First-principles data

Calculations on the (001) surface of Cs12Ag5BiCuV5Te24 in P1 with r2SCAN+rVV10 yield a surface energy γ of 0.17 J m⁻².